DFT results

the ZrTaRu(110) surface in I4mm, No. 107 (11.3 Å thick) was studied in rev-vdW-DF2 (remark: doubtful: it includes the strain energy of another functional's geometry), where its surface energy equals 2.4 J m-2.
Within PET-OMAD-S+D3(BJ) (machine-learned potential), a two-dimensional structure of InAlS₂Se in Cmc2₁, No. 36 (number of layers: 1) is found to have a ΔH_f of -0.7 eV per atom.
Within AM05, a neutral Ag vacancy (VAg) in CaAgF₄ in C2/c, No. 15 (calculated in a cell of 24 atoms) is found to have a net magnetic moment of the simulation cell (spin only) of 1 Bohr magnetons and a maximum local spin moment of 0.246 Bohr magnetons.
Zr₄PtCu in P4/mmm, No. 123 was studied in r2SCAN+SOC, where its DOS near E_F (about ±0.4 eV) equals 0.681 states/eV per atom.
the Cs₂ScCoBr₆(101̄0) surface in P3̄m1, No. 164 (13.1 Å thick) was studied in LDA, where its magnetic moment equals 0.2 μB per atom.
the YGa₃Al₂(101̄0) surface in P3̄m1, No. 164 (11.7 Å thick) was studied in HSE06, where its calculated band-gap energy equals 0.0 eV.
Within HSE06, the Heusler ScCu₂Ga(110) surface in Fm3̄m, No. 225 (6.5 Å thick) is found to have a work function φ of 4.0 eV.
The (110) surface of Hf2ZrCoCu2Al3 in Amm2 (7.5 Å film) was studied in WC, where its DOS near E_F (about ±0.2 eV) equals 0.931 states/eV per atom.